When an H atom (neighbours Ga at 1.58 Å (which has 3 O), Zn at 1.90 Å (3 O); nearest O at 2.54 and 2.71 Å) at an O vacancy holding one H (charge +1; as H on metal; the missing O was bonded to 1 Ga and 2 Zn; nearest metals Ga at 1.7 Å, Zn at 2.0 Å, Zn at 2.1 Å, Ga at 3.0 Å and Zn at 3.4 Å) in amorphous Ga-Zn oxide (Ga:Zn = 1:2) is calculated with LAK on r²SCAN geometries (remark: such values missed their lab check, which had only other elements; a learned potential made the glass), the ²H quadrupolar coupling constant (C_Q) is 0.083 MHz and the quadrupole asymmetry parameter η is 0.28. When an H atom (neighbours In at 1.83 Å (which has 5 O), In at 2.10 Å (5 O); nearest O at 2.49 and 2.59 Å) at an O vacancy holding two H (charge 0; as two H on metals; the missing O was bonded to 1 In and 2 Ga; nearest metals Ga at 1.8 Å, In at 2.2 Å, Ga at 2.4 Å, Ga at 3.4 Å and Ga at 3.8 Å) in amorphous In-Ga-Zn-O (In:Ga:Zn = 2:3:1) is calculated with r²SCAN (remark: such values missed their lab check, which had only other elements; a learned potential made the glass), the ²H quadrupolar coupling constant (C_Q) is 0.037 MHz and the quadrupole asymmetry parameter η is 0.66. We ran r²SCAN on an H atom (neighbours Zn at 1.62 Å (which has 3 O), Zn at 1.69 Å (3 O); nearest O at 2.41 and 2.56 Å) at an O vacancy with one H 2.9 Å away (charge -1; as H on metal; the missing O was bonded to 1 Ga and 2 Zn; the metals nearest to the vacant site are Ga at 1.5 Å, Zn at 1.7 Å, Zn at 1.8 Å, Zn at 2.7 Å and Ga at 3.3 Å) in amorphous In-Ga-Zn oxide (In:Ga:Zn = 1:3:6) (remark: such values missed their lab check, which had only other elements; a learned potential made the glass; metals trap two of the electrons, and in HSE06 such forms are almost never as stable as charge +1) and found that its ²H quadrupolar coupling constant (C_Q) is 0.076 MHz and its quadrupole asymmetry parameter η is 0.28. We ran LAK on r²SCAN geometries on an H atom (of a hydroxyl; nearest O at 0.962 and 2.61 Å; its O has Zn at 1.93 Å (which has 4 O), Zn at 2.00 Å (5 O)) at interstitial H (charge -1; as a hydroxyl; nearest metals Zn at 2.4 Å, Zn at 2.5 Å, In at 2.9 Å, Zn at 3.0 Å and In at 3.1 Å) in amorphous InZnO_x (In/Zn = 1/2) (remark: such values missed their lab check, which had only other elements; a learned potential made the glass; it may ionize in a larger cell; metals trap two of the electrons, and in HSE06 such forms are almost never as stable as charge +1; includes a lasting rearrangement of the glass) and found that its ²H quadrupolar coupling constant (C_Q) is 0.320 MHz and its quadrupole asymmetry parameter η is 0.02. When an H atom (neighbours In at 1.87 Å (which has 5 O), In at 1.99 Å (4 O); nearest O at 2.43 and 2.67 Å) at an O vacancy with one H 3.7 Å away (charge -1; as H on metal; the missing O was bonded to 3 In; the metals nearest to the vacant site are In at 1.9 Å, In at 2.0 Å, In at 2.4 Å, In at 2.7 Å and Zn at 4.0 Å) in amorphous InZnO_x (In/Zn = 5/1) is calculated with HSE06 on r²SCAN geometries (remark: such values missed their lab check, which had only other elements; a learned potential made the glass; the structure isn't a minimum in HSE06; it may ionize in a larger cell; metals trap two of the electrons, and in HSE06 such forms are almost never as stable as charge +1), the ²H quadrupolar coupling constant (C_Q) is 0.037 MHz and the quadrupole asymmetry parameter η is 0.88. We ran HSE06 on r²SCAN geometries on an H atom (of a hydroxyl; nearest O at 0.973 and 2.39 Å; its O has Ga at 1.90 Å (which has 5 O), Ga at 2.10 Å (6 O)) at interstitial H (charge +1; as a hydroxyl; nearest metals Ga at 2.3 Å, Ga at 2.6 Å, Ga at 2.7 Å, Ga at 2.7 Å and Ga at 2.9 Å) in Ga2O3 in the amorphous state (remark: such values missed their lab check, which had only other elements; a learned potential made the glass) and found that its ²H quadrupolar coupling constant (C_Q) is 0.277 MHz and its quadrupole asymmetry parameter η is 0.07. We ran HSE06 on r²SCAN geometries on an H atom (of a hydroxyl; nearest O at 0.969 and 1.94 Å; its O has Ga at 1.88 Å (which has 5 O), Ga at 1.98 Å (5 O)) at interstitial H (charge -1; as a hydroxyl; nearest metals Ga at 2.3 Å, Ga at 2.3 Å, Zn at 2.8 Å, Zn at 3.0 Å and In at 3.0 Å) in amorphous In-Ga-Zn-O (In:Ga:Zn = 1:2:1) (remark: such values missed their lab check, which had only other elements; a learned potential made the glass; metals trap two of the electrons, and in HSE06 such forms are almost never as stable as charge +1; includes a lasting rearrangement of the glass) and found that its ²H quadrupolar coupling constant (C_Q) is 0.283 MHz and its quadrupole asymmetry parameter η is 0.07. We ran HSE06 on r²SCAN geometries on an H atom (neighbours In at 1.84 Å (which has 4 O), In at 1.95 Å (5 O); nearest O at 2.53 and 2.68 Å) at an O vacancy holding one H (charge -1; as H on metal; the missing O was bonded to 4 In; nearest metals In at 1.9 Å, In at 2.1 Å, In at 2.4 Å, In at 2.9 Å and Ga at 3.5 Å) in amorphous In-Ga-Zn oxide (In:Ga:Zn = 3:2:1) (remark: such values missed their lab check, which had only other elements; a learned potential made the glass; it may ionize in a larger cell; metals trap two of the electrons, and in HSE06 such forms are almost never as stable as charge +1) and found that its ²H quadrupolar coupling constant (C_Q) is 0.059 MHz and its quadrupole asymmetry parameter η is 0.22. We ran LAK on r²SCAN geometries on an H atom (neighbours Zn at 1.74 Å (which has 3 O), In at 2.00 Å (4 O); nearest O at 2.73 and 2.74 Å) at an O vacancy holding one H (charge +1; as H on metal; the missing O was bonded to 3 In and 1 Zn; nearest metals Zn at 2.0 Å, In at 2.3 Å, In at 2.4 Å, In at 2.8 Å and In at 2.8 Å) in amorphous In-Ga-Zn-O (In:Ga:Zn = 5:1:6) (remark: such values missed their lab check, which had only other elements; a learned potential made the glass) and found that its ²H quadrupolar coupling constant (C_Q) is 0.032 MHz and its quadrupole asymmetry parameter η is 0.84. We ran r²SCAN on an H atom (neighbours Ga at 1.57 Å (which has 3 O), Ga at 2.18 Å (4 O); nearest O at 2.48 and 2.58 Å) at an O vacancy holding two H (charge +2; as one H on metal and a hydroxyl; the missing O was bonded to 2 Ga and 1 Zn; nearest metals Ga at 1.8 Å, Ga at 2.1 Å, Zn at 2.5 Å, Ga at 2.9 Å and Ga at 3.1 Å) in amorphous GaZnO_x (Ga/Zn = 5/1) (remark: such values missed their lab check, which had only other elements; a learned potential made the glass) and found that its ²H quadrupolar coupling constant (C_Q) is 0.085 MHz and its quadrupole asymmetry parameter η is 0.03. When an H atom (neighbours Zn at 1.86 Å (which has 3 O), In at 1.91 Å (4 O), Zn at 1.98 Å (3 O); nearest O at 2.81 and 2.83 Å) at an O vacancy holding one H (charge +1; as H on metal; the missing O was bonded to 1 In and 3 Zn; nearest metals In at 1.8 Å, Zn at 2.1 Å, Zn at 2.3 Å, Zn at 3.1 Å and Zn at 3.3 Å) in amorphous In-Zn oxide (In:Zn = 1:1) is calculated with HSE06 on r²SCAN geometries (remark: such values missed their lab check, which had only other elements; a learned potential made the glass; includes a lasting rearrangement of the glass; the sign means little, as η is near 1), the ²H quadrupolar coupling constant (C_Q) is -0.032 MHz and the quadrupole asymmetry parameter η is 0.85. We ran HSE06 on r²SCAN geometries on an H atom (neighbours Zn at 1.70 Å (which has 3 O), Zn at 1.84 Å (3 O); nearest O at 2.62 and 2.92 Å) at an O vacancy holding one H (charge +1; as H on metal; the missing O was bonded to 2 In and 2 Zn; nearest metals Zn at 1.9 Å, Zn at 2.2 Å, In at 2.4 Å, In at 2.4 Å and Zn at 3.1 Å) in amorphous In-Zn oxide (In:Zn = 1:3) (remark: such values missed their lab check, which had only other elements; a learned potential made the glass) and found that its ²H quadrupolar coupling constant (C_Q) is 0.043 MHz and its quadrupole asymmetry parameter η is 0.50.